Relaxed structures from a DFT study of these cases:
- the reaction Y(OCH3)2* + CH3OH(g) → Y(OCH3)3* + H* (on O) at a top Y atom (originally bonded to 5 O) on bare bixbyite Y2O3(111)
- the reaction Y(OCH3)3* + 3 H* (on O) → Y vacancy holding 3 H + Y(OCH3)3(g) at a top Y atom (originally bonded to 5 O) on bare bixbyite Y2O3(111)
- the reaction Y* + 3 CH3OH(g) → Y vacancy holding 3 H + Y(OCH3)3(g) at a top Y atom (originally bonded to 5 O) on bare bixbyite Y2O3(111)
- the etch reaction 1/2 Y2O3(s) + 3 CH3OH(g) → Y(OCH3)3(g) + 1.5 H2O(g) of bulk Y2O3 (Ia-3)
- a top Y atom (originally bonded to 5 O) carrying 2 OCH3 (the surface has 2 H on its O atoms) on bare bixbyite Y2O3(111)
- a top Y atom (originally bonded to 5 O) carrying 3 OCH3 (the surface has 3 H on its O atoms) on bare bixbyite Y2O3(111)

They can include metastable forms and reference structures, such as a clean host or a free molecule. Learned potentials proposed many of the starting structures, and made any amorphous part.

A slab (C3H12O75Y48), relaxed in r2SCAN+rVV10 with the first 40 atoms held:
138
Lattice="14.9658 0 0 -7.4829 12.9608 0 0 0 27.5" pbc="T T F"
O -0.028 6.558 6
O -1.793 9.699 6
O 1.81 9.658 6
O 3.585 6.307 6.317
O -3.818 6.697 6.316
O 0.222 12.912 6.317
O 9.199 3.11 6.449
O 7.665 6.412 6.45
O 10.955 0.029 6.457
O 5.573 3.434 6.451
O 2.027 3.454 6.459
O 9.457 9.473 6.458
Y -0.003 8.639 6.75
Y 7.278 2.026 6.811
Y 9.565 5.29 6.811
Y 5.596 5.64 6.811
Y -1.866 5.791 6.893
Y 3.394 8.45 6.894
Y -1.538 11.675 6.894
Y 11.103 2.109 7.04
Y 3.754 2.286 7.041
Y 1.62 5.534 7.039
Y 7.582 8.562 7.041
Y -3.504 8.785 7.039
Y 1.873 11.597 7.039
Y 0.318 2.337 7.259
Y -5.621 11.512 7.259
Y 5.294 12.068 7.259
O 1.976 0.774 7.368
O 13.301 1.325 7.368
O 7.161 10.857 7.368
O 5.379 0.816 7.641
O 11.563 4.25 7.64
O 5.496 7.889 7.642
O -0.355 4.382 7.806
O 3.86 10.463 7.805
O -3.515 11.071 7.805
O -1.696 7.598 8.076
O 1.743 7.694 8.076
O -0.058 10.624 8.076
O 7.556 2.287 8.978
O 5.672 5.278 8.966
O 9.201 5.377 8.976
O 10.998 1.929 9.217
O 3.616 2.474 9.208
O 7.816 8.567 9.207
O 1.991 5.139 9.349
O -4.062 8.651 9.351
O -5.803 11.665 9.432
O 2.043 12.128 9.354
O 0.272 2.099 9.46
O 5.54 12.148 9.453
Y 2.135 0.88 9.813
Y 5.625 1.317 9.836
Y 11.004 4.187 9.841
Y 5.836 7.456 9.795
Y 13.089 1.386 9.884
Y 7.203 10.659 9.871
Y 0.002 4.326 9.993
Y 7.465 4.3 10.02
Y -3.758 10.791 10.004
Y 3.738 10.787 10.019
Y 9.115 1.167 10.2
Y 3.931 4.48 10.187
Y 1.827 7.277 10.209
Y 9.377 7.272 10.177
Y -2.132 7.762 10.189
Y 0.281 10.923 10.237
O -0.271 6.516 10.587
O 1.995 9.463 10.639
O -1.754 9.953 10.593
O -2.014 3.51 10.694
O 5.493 9.455 10.69
O -3.43 12.958 10.683
O 3.948 6.739 10.813
O 7.208 0.061 10.885
O 11.329 6.195 10.872
O 5.703 3.253 11.004
O 7.361 6.333 11.047
O 9.274 3.433 11.135
O 1.681 0.974 11.969
O 7.641 10.939 12.038
O 13.084 0.961 12.056
O 0.312 4.228 12.239
O -4.04 10.619 12.226
O 3.732 11.129 12.187
O 9.615 0.834 12.288
O 9.454 7.737 12.31
O 3.348 4.359 12.36
O 0.201 10.639 12.54
O -1.894 7.85 12.557
O 1.648 7.323 12.732
Y -0.304 6.301 12.76
Y -1.927 10.073 12.81
Y -1.596 3.128 12.924
Y 2.204 9.637 12.905
Y -3.874 12.848 12.912
Y 3.797 6.53 12.979
Y 5.648 9.974 12.98
Y 1.84 2.81 13.119
Y -3.669 6.65 13.096
Y 14.82 0.006 13.153
Y 5.336 3.338 13.165
Y 7.58 6.63 13.18
Y 0.139 12.881 13.194
O 7.183 2.215 13.335
Y 9.24 2.783 13.278
Y 9.154 9.726 13.257
Y 3.845 12.896 13.446
O 4.059 8.582 13.534
O -2.099 5.206 13.587
O 5.726 5.506 13.594
O -1.922 12.149 13.59
O 3.765 1.924 13.743
O 7.274 8.641 13.773
O 9.344 5.187 13.896
O -0.008 2.047 14.014
O 11.461 2.356 14.043
O 5.693 11.891 14.091
O -5.671 11.93 14.246
O 2.166 11.441 14.359
O -4.047 8.583 14.458
O 9.096 1.08 14.882
H -5.623 12.121 15.187
C 9.316 5.09 15.313
H 2.036 11.593 15.297
C 11.749 2.527 15.429
H -3.827 8.68 15.388
H 12.127 3.539 15.625
H 9.063 4.072 15.661
H 12.522 1.818 15.76
H 10.288 5.34 15.76
H 8.563 5.754 15.765
H 7.418 1.553 16.011
H 10.855 2.359 16.037
C 8.408 1.069 16.092
H 8.225 0.042 16.462
H 8.954 1.584 16.901
